DFT-r2SCAN run on diamond cubic Si (space group Fd-3m), (O_i + N_Si) complex, charge -1, C1 symmetry, local vibrational mode: the 2nd highest of 4 finished: harmonic frequency ω = 779 cm⁻¹, harmonic vibrational frequency (64-site supercell, single k-point) = 765 cm⁻¹, harmonic frequency ω with nitrogen-15 substituted for the defect's nitrogen-14 atom = 759 cm⁻¹
r2SCAN+rVV10 run on bare α-quartz SiO2(0001), closed by siloxane bridges, gain peak (mostly the antisymmetric C-H stretch of CH3 bonded to C) in the infrared difference spectrum (after less before, reacting groups only, field normal to the surface, 20 cm-1 line width) of the step Hf(NEtMe)4 → Hf(NEtMe)3* + NEtMe*, 1.4 nm² cell (remark: such values missed their lab check in r2SCAN+rVV10; the product may have lower forms) finished: harmonic frequency ω = 3094 cm⁻¹